We ran transition-state theory on optB88-vdW//r2SCAN+rVV10 on the reaction SiH3(NSi2H6) → SiH3* + NSi2H6* on bare TiN(100) surface (1.16 nm² cell, gas at 10 Pa) (remark: r2SCAN+rVV10 missed its lab check on sticking probabilities; from a constrained structure, not a true saddle; with estimated vibrations) and found that its log10(k/s⁻¹) from the adsorbed state at 250 °C is 12.4.

We ran transition-state theory on HSE06-D3(BJ)//r2SCAN+rVV10 on the reaction MoO2Cl2 → MoO2Cl* + Cl* at a full inhibitor layer of aniline (bound by aniline + OH* → C6H6N* + H2O; 4.9 per nm²), less one molecule per cell, on (0001) facet of wurtzite-type ZnO bearing 5.6 bridging hydroxyl (OH) groups per square nanometer (1.44 nm² cell, gas at 10 Pa) (remark: not checked against measurements; from a constrained structure, not a true saddle; the polar slab has an unscreened field; the top may be a constrained point on the way into the layer; the top of the way in, as none of the reaction's own was located; with estimated vibrations) and found that its log10(k/s⁻¹) from the adsorbed state at 400 °C is 8.2.